1. palladium platinum nickel germanide (PdPt2NiGe2) (P3m1, no. 156), Ir dopant on a Pt site (next to 4 Ge, 3 Pd and 3 Pt), sublattice concentration 1/12: hybrid DFT (HSE06) DOS within ~0.4 eV of EF 0.280 states/eV per atom
2. Ca2YAg (P4mm), neutral Ag vacancy, 32-atom cell: DFT (r2SCAN) DOS within ~0.4 eV of EF 1.045 states/eV per atom
3. ordered Sn0.4Si0.2Ge0.4 (P1, no. 1): hybrid DFT (HSE06) (remark: doubtful: the average over energy may be far from the value at the Fermi level itself, and can even change the other way) DOS within ~0.4 eV of EF 0.026 states/eV per atom
4. intermetallic Zr6GaBi (Pm-3, no. 200), Ge dopant on a Ga site, sublattice concentration 1/4: r²SCAN+SOC DOS within ~0.4 eV of EF 1.163 states/eV per atom